DFT results

When the V2Al3 (001) surface (P4132, cubic) (11.6-Å-thick slab) is calculated with r2SCAN+D3(BJ)-ATM, the E_surf is 2.0 J/m2. We ran r2SCAN on a gallium-on-gold substitution (Ga_Au) in LaAu2ZnAl2 (C2/m, monoclinic) (1-in-8 replacement) and found that its D(E) averaged from about 0.4 eV below to about 0.4 eV above EF is 0.392 states/eV per atom. We ran LDA on a two-dimensional crystal of MnIrCl6 (C2, monoclinic) (thickness of 2 layers) and found that its net spin moment is 0.5 μ_B/atom. When a zirconium-on-tantalum substitution (Zr_Ta) in TiTaCo5Pt (Pmm2, orthorhombic) (1-in-4 replacement) is calculated with r2SCAN+SOC, the D(E) averaged from about 0.4 eV below to about 0.4 eV above EF is 0.862 states/eV per atom. When monocalcium aluminate (P21/m, monoclinic) is calculated with DD-r2SCANH, the theoretical electronic band gap is 8.5 eV. We ran PBEsol on V3GaC (Cmcm, orthorhombic) and found that its formation energy from the elements is -0.5 eV per atom. We ran PET-OMat-S (machine-learned potential) on CuAg5Sn2Sb2 (Pm, monoclinic) and found that its polycrystalline shear wave velocity is 1.231 km/s and its θD from the mean sound velocity is 149.6 K. We ran PBEsol on the (110) surface of Ti3Mo (Imma) (4.5 Å film) and found that its theoretical electronic band gap is 0.0 eV. We ran MACE-MPA-0 (machine-learned potential) on Hf2ZrRhAu2Al3 (Amm2) and found that its formation energy from the elements is -0.7 eV per atom. When S substituting for O (site 2 of 4) in BaTeO4 (P21/c) (1 in 32) is calculated with GW (G0W0@r2SCAN), the theoretical largest energy gap near the Fermi level is 4.899 eV and the theoretical HOMO-LUMO gap is 4.899 eV. We ran PET-OMat-S (machine-learned potential) on ordered Cd0.8Zn0.2Se (I-4, tetragonal) and found that its C44 is 24.81 GPa, its maximum phonon frequency at Γ (simulation cell) is 189.6 cm-1, its ν (Hill average) is 0.330, its longitudinal wave velocity of the polycrystalline aggregate is 3.630 km/s, its polycrystalline shear wave velocity is 1.827 km/s and its θD from the mean sound velocity is 199.6 K. When a cobalt-on-iron substitution (Co_Fe) in FePd3 (P63/mmc, hexagonal) (1-in-6 replacement) is calculated with HSE06 (remark: doubtful: it includes the strain energy of another functional's geometry), the substitution energy E_sub is 0.8 eV.